Computed values

ordered NiGe0.5Si0.5 (#26) by DFT-r2SCAN (remark: doubtful: it includes the strain energy of another functional's geometry) -> formation energy -0.4 eV/atom
cobalt platinum nickel silicide (CoPtNi2Si4) (#6) by DFT-PBEsol -> formation energy -0.6 eV/atom
NaI (Fm-3m), -3% uniaxial strain along [111] by MACE-MPA-0 (machine-learned potential) -> lowest optical phonon at the zone centre (negative if imaginary) 98.60 cm⁻¹
ordered PtGe0.25Si0.75 (#6), ε_[100] = -1%, uniaxial by DFT (LDA) -> computed band gap 0.0 eV
W2MoN3 (Immm) by MACE-MPA-0 (machine-learned potential) -> formation energy 0.0 eV/atom
europium silicide (EuSi2) (#213) by DFT-PBEsol -> formation energy -0.5 eV/atom
CoAgCuAl intermetallic (#119), +1% biaxial strain parallel to (001) by DFT-PBEsol -> strain normal to the (001) plane -1.518 %
LaZn3PAs2 (P-6m2) by DFT (LDA) -> density 4.576 g/cm³, mean distance to the nearest neighbour 2.388 Å, lattice constant a 4.551 Å, lattice constant c 10.44 Å, mean distance from the La site to its 3 nearest neighbours 2.627 Å